ZrNiGe4 (P4/mmm), +2% biaxial strain in the (001) plane, other dimensions held; LDA; density of states within about 0.2 eV of the Fermi level: 0.467 states/eV per atom
La3Sb2Te (#164); PBEsol; density of states within about 0.2 eV of the Fermi level: 0.375 states/eV per atom; shear modulus (Hill average): 31.15 GPa; Young's modulus (Hill average): 79.40 GPa; elastic constant C11: 99.52 GPa; elastic constant C12: 30.74 GPa; elastic constant C13: 46.94 GPa
HfCrRuAl (#216), +1.6% biaxial strain in the (111) plane; r2SCANh; net moment: 0.75 μB per atom
RhPtAl2 (#225); LDA; volume: 13.5 Å³ per atom
Pd2AlSn (#14), -2.4% uniaxial strain along [001]; r2SCAN; volume: 17.3 Å³ per atom
Ta4Co7Ag (#166), -3% uniaxial strain along [1-100]; r2SCAN; lattice constant c: 24.97 Å; density: 12.90 g/cm³; mean distance to the nearest neighbour: 2.475 Å; shortest distance from Co to its first shell of neighbours: 2.319 Å; longest distance from Co to its first shell of neighbours: 2.560 Å; mean transverse strain: 1.118 %
MnFeCo2Ni (Fmm2), +1.2% biaxial strain in the (001) plane; PBEsol; volume: 10.8 Å³ per atom
Y3P2Bi (P-3m1); r2SCAN; lattice constant a: 4.120 Å; lattice constant c: 20.78 Å; density: 5.844 g/cm³; mean distance to the nearest neighbour: 2.892 Å; shortest distance from P to its first shell of neighbours: 2.831 Å; longest distance from P to its first shell of neighbours: 2.890 Å